Simulation summary

| compound | symmetry | case | functional | remark | result |
|---|---|---|---|---|---|
| CeNi2P2 | I4/mmm | neutral P-site vacancy, supercell size: 25 atoms | HSE | doubtful: the average over energy may be far from the value at the Fermi level itself, and can even change the other way | D(E) averaged from about 0.4 eV below to about 0.4 eV above EF 0.426 states/eV per atom |
| La8IrPt5 | I-4 | - | HSE | - | D(E) averaged from about 0.4 eV below to about 0.4 eV above EF 0.710 states/eV per atom |
| Y3IrRhPtZn3 | P3 | - | r²SCAN | - | D(E) averaged from about 0.4 eV below to about 0.4 eV above EF 0.525 states/eV per atom |
| 2H-NbS2 | - | substitutional Mn on the Nb site, 1 out of 8 | rVV10 | doubtful: the cells may be in different spin or electronic states, so their differences needn't come from the stated change | D(E) averaged from about 0.4 eV below to about 0.4 eV above EF 0.586 states/eV per atom; spin polarization around the Fermi energy -16.78 %; total spin moment ms of the cell 1.223 μB |
| MgCd2Zn2O5 | Cm | neutral Mg self-interstitial, supercell size: 30 atoms | GGA-PBEsol | - | calculated widest gap in the density of states around EF 0.423 eV; calculated electronic gap between occupied and empty levels 0.423 eV |
| In5Ga3Se5S3 | P3m1 | substitutional Sb on the S site (site 1 of 3), 1 out of 9 | LDA | doubtful | total spin moment ms of the cell 0.115 μB; highest spin magnetic moment among all atomic sites 0.057 μB |
| Pt5Cu3 | R-3m | neutral Cu vacancy, 32-atom cell | GGA-PBEsol | - | D(E) averaged from about 0.4 eV below to about 0.4 eV above EF 0.804 states/eV per atom |
| In3Ga3AsSb5 | P3m1 | neutral In-site vacancy (site 1 of 3), supercell size: 36 atoms, reference: pure elements | PET-OMat-S (machine-learned potential) | - | formation energy 2.0 eV |